Cl-terminated Si(001)-2×1 (except at the reaction site), reaction SnCl2(g) → SnCl2* (addition to dangling bonds; the Sn atom bridges the two sites) at the two atoms of one dimer (bare Si and bare Si), 2.36 nm² supercell; r2SCAN+rVV10; length of the new Sn-Si bond in the product (shorter of two): 2.63 Å; length of the new Sn-Si bond in the product (longer of two): 2.63 Å